First-principles data

Q: What does r2SCAN give for Zn₅Ag₂Ni (space group No. 139)?
A: The nickel electric field gradient (Vzz) is 0.47 ×10²¹ V/m², the nickel electric field gradient (EFG) asymmetry parameter is 0.00, the magnitude of the Ni quadrupole coupling constant is 1.83 MHz, the maximum nickel nuclear quadrupole resonance (NQR) frequency is 0.913 MHz, the silver electric field gradient (Vzz) is 3.34 ×10²¹ V/m² and the silver electric field gradient (EFG) asymmetry parameter is 0.00.

Task: estimate the r2SCAN result for GaLiNa₂As₂ (space group No. 64).
Answer: lithium electric field gradient (Vzz) 0.015 ×10²¹ V/m², lithium electric field gradient (EFG) asymmetry parameter 0.09, magnitude of the Li quadrupole coupling constant 0.014 MHz, maximum lithium nuclear quadrupole resonance (NQR) frequency 0.007 MHz, gallium electric field gradient (Vzz) 0.60 ×10²¹ V/m² and gallium electric field gradient (EFG) asymmetry parameter 0.49

Task: estimate the r2SCAN result for ZnRu₅W₂B₂ (space group No. 127).
Answer: boron electric field gradient (Vzz) 0.37 ×10²¹ V/m², boron electric field gradient (EFG) asymmetry parameter 0.56, magnitude of the B quadrupole coupling constant 0.367 MHz and maximum boron nuclear quadrupole resonance (NQR) frequency 0.193 MHz

Task: estimate the r2SCAN result for SrRhPtGa2 (space group I-4m2).
Answer: gallium electric field gradient (Vzz) 1.47 ×10²¹ V/m², gallium electric field gradient (EFG) asymmetry parameter 0.12, magnitude of the Ga quadrupole coupling constant 6.09 MHz and maximum gallium nuclear quadrupole resonance (NQR) frequency 3.05 MHz

Q: What does r2SCAN give for Sn₂PtIr (space group No. 164)?
A: The tin electric field gradient (Vzz) is 7.45 ×10²¹ V/m² and the tin electric field gradient (EFG) asymmetry parameter is 0.00.

Q: What does r2SCAN+rVV10 give for RbHC₄O₄Cl₆ (space group No. 15)?
A: The rubidium electric field gradient (Vzz) is 3.67 ×10²¹ V/m², the rubidium electric field gradient (EFG) asymmetry parameter is 0.50, the magnitude of the Rb quadrupole coupling constant is 11.8 MHz, the maximum rubidium nuclear quadrupole resonance (NQR) frequency is 6.16 MHz, the hydrogen electric field gradient (Vzz) is 0.34 ×10²¹ V/m² and the hydrogen electric field gradient (EFG) asymmetry parameter is 0.85.

Q: What does r2SCAN+rVV10 give for TlAg2LaCl6 (space group R3)?
A: The thallium electric field gradient (Vzz) is 6.32 ×10²¹ V/m², the thallium electric field gradient (EFG) asymmetry parameter is 0.00, the lanthanum electric field gradient (Vzz) is 2.01 ×10²¹ V/m², the lanthanum electric field gradient (EFG) asymmetry parameter is 0.00, the magnitude of the La quadrupole coupling constant is 10.0 MHz and the maximum lanthanum nuclear quadrupole resonance (NQR) frequency is 2.15 MHz.

Q: What does r2SCAN give for Al₁₂ZrMg₁₆ (space group No. 160)?
A: The zirconium electric field gradient (Vzz) is -0.68 ×10²¹ V/m², the zirconium electric field gradient (EFG) asymmetry parameter is 0.00, the magnitude of the Zr quadrupole coupling constant is 2.91 MHz and the maximum zirconium nuclear quadrupole resonance (NQR) frequency is 0.873 MHz.

Q: What does r2SCAN give for Zr2Ti5Co2Ni (space group P4/mbm)?
A: The zirconium electric field gradient (Vzz) is 5.10 ×10²¹ V/m², the zirconium electric field gradient (EFG) asymmetry parameter is 0.94, the magnitude of the Zr quadrupole coupling constant is 21.7 MHz, the maximum zirconium nuclear quadrupole resonance (NQR) frequency is 5.79 MHz, the cobalt electric field gradient (Vzz) is 7.06 ×10²¹ V/m² and the cobalt electric field gradient (EFG) asymmetry parameter is 0.22.

Q: What does r2SCAN give for calcite-type YbBO₃?
A: The boron electric field gradient (Vzz) is 2.72 ×10²¹ V/m², the boron electric field gradient (EFG) asymmetry parameter is 0.00, the magnitude of the B quadrupole coupling constant is 2.67 MHz, the maximum boron nuclear quadrupole resonance (NQR) frequency is 1.34 MHz, the oxygen electric field gradient (Vzz) is -5.33 ×10²¹ V/m² and the oxygen electric field gradient (EFG) asymmetry parameter is 0.97.

Q: What does r2SCAN give for SnMg₂Ba₂Si (space group No. 99)?
A: The magnesium electric field gradient (Vzz) is 0.20 ×10²¹ V/m², the magnesium electric field gradient (EFG) asymmetry parameter is 0.30, the magnitude of the Mg quadrupole coupling constant is 0.968 MHz, the maximum magnesium nuclear quadrupole resonance (NQR) frequency is 0.285 MHz, the tin electric field gradient (Vzz) is 4.76 ×10²¹ V/m² and the tin electric field gradient (EFG) asymmetry parameter is 0.00.

Q: What does r2SCAN give for VWCr (space group Cmcm)?
A: The chromium electric field gradient (Vzz) is -0.24 ×10²¹ V/m², the chromium electric field gradient (EFG) asymmetry parameter is 0.02, the magnitude of the Cr quadrupole coupling constant is 0.856 MHz and the maximum chromium nuclear quadrupole resonance (NQR) frequency is 0.428 MHz.

Task: estimate the r2SCAN result for Ca7CrN6 (space group Pbcn).
Answer: chromium electric field gradient (Vzz) 1.01 ×10²¹ V/m², chromium electric field gradient (EFG) asymmetry parameter 0.97, magnitude of the Cr quadrupole coupling constant 3.67 MHz and maximum chromium nuclear quadrupole resonance (NQR) frequency 2.10 MHz

Q: What does r2SCAN give for Cs3TeF8 (space group I-42m)?
A: The tellurium electric field gradient (Vzz) is -3.05 ×10²¹ V/m² and the tellurium electric field gradient (EFG) asymmetry parameter is 0.00.

Q: What does r2SCAN give for Ru₂Y₃La₂ (space group No. 12)?
A: The lanthanum electric field gradient (Vzz) is -7.84 ×10²¹ V/m², the lanthanum electric field gradient (EFG) asymmetry parameter is 0.38, the magnitude of the La quadrupole coupling constant is 39.1 MHz, the maximum lanthanum nuclear quadrupole resonance (NQR) frequency is 8.25 MHz, the ruthenium electric field gradient (Vzz) is -8.20 ×10²¹ V/m² and the ruthenium electric field gradient (EFG) asymmetry parameter is 0.26.

Q: What does r2SCAN+U give for Li2Fe(SO4)2 (space group P21/c)?
A: The lithium electric field gradient (Vzz) is -0.06 ×10²¹ V/m², the lithium electric field gradient (EFG) asymmetry parameter is 0.39, the magnitude of the Li quadrupole coupling constant is 0.058 MHz, the maximum lithium nuclear quadrupole resonance (NQR) frequency is 0.030 MHz, the iron electric field gradient (Vzz) is 19.9 ×10²¹ V/m² and the iron electric field gradient (EFG) asymmetry parameter is 0.03.

Q: What does r2SCAN give for Sn₃Ni₂Y (space group No. 139)?
A: The yttrium electric field gradient (Vzz) is 0.58 ×10²¹ V/m² and the yttrium electric field gradient (EFG) asymmetry parameter is 0.00.

Q: What does r2SCAN give for TaZrInO₆ (space group No. 163)?
A: The oxygen electric field gradient (Vzz) is 4.88 ×10²¹ V/m², the oxygen electric field gradient (EFG) asymmetry parameter is 0.34, the magnitude of the O quadrupole coupling constant is 3.02 MHz and the maximum oxygen nuclear quadrupole resonance (NQR) frequency is 0.887 MHz.

Q: What does r2SCAN+rVV10 give for C22H15Cl2O6P (space group P1)?
A: The phosphorus electric field gradient (Vzz) is 10.5 ×10²¹ V/m² and the phosphorus electric field gradient (EFG) asymmetry parameter is 0.25.

Task: estimate the r2SCAN result for Ca6N3HCl2 (space group P-3m1).
Answer: hydrogen electric field gradient (Vzz) 0.013 ×10²¹ V/m², hydrogen electric field gradient (EFG) asymmetry parameter 0.00, magnitude of the H quadrupole coupling constant 0.0009 MHz, maximum hydrogen nuclear quadrupole resonance (NQR) frequency 0.0007 MHz, chlorine electric field gradient (Vzz) 2.92 ×10²¹ V/m² and chlorine electric field gradient (EFG) asymmetry parameter 0.00

Q: What does r2SCAN give for Zr₂MnNa₃Se₆ (space group No. 12)?
A: The manganese electric field gradient (Vzz) is -0.44 ×10²¹ V/m², the manganese electric field gradient (EFG) asymmetry parameter is 0.16, the magnitude of the Mn quadrupole coupling constant is 3.48 MHz, the maximum manganese nuclear quadrupole resonance (NQR) frequency is 1.04 MHz, the zirconium electric field gradient (Vzz) is -1.20 ×10²¹ V/m² and the zirconium electric field gradient (EFG) asymmetry parameter is 0.02.

Task: estimate the r2SCAN result for WMg₂AgO₆ (space group No. 1).
Answer: silver electric field gradient (Vzz) -11.4 ×10²¹ V/m², silver electric field gradient (EFG) asymmetry parameter 0.42, tungsten electric field gradient (Vzz) -19.0 ×10²¹ V/m² and tungsten electric field gradient (EFG) asymmetry parameter 0.45

Task: estimate the r2SCAN+rVV10 result for BaIn2Bi (space group Cmcm).
Answer: barium electric field gradient (Vzz) -0.84 ×10²¹ V/m², barium electric field gradient (EFG) asymmetry parameter 0.20, magnitude of the Ba quadrupole coupling constant 4.80 MHz, maximum barium nuclear quadrupole resonance (NQR) frequency 2.42 MHz, bismuth electric field gradient (Vzz) -66.9 ×10²¹ V/m² and bismuth electric field gradient (EFG) asymmetry parameter 0.40

Task: estimate the r2SCAN+rVV10 result for AsSe2 (space group C2/m).
Answer: arsenic electric field gradient (Vzz) -11.7 ×10²¹ V/m², arsenic electric field gradient (EFG) asymmetry parameter 0.11, magnitude of the As quadrupole coupling constant 87.8 MHz and maximum arsenic nuclear quadrupole resonance (NQR) frequency 44.0 MHz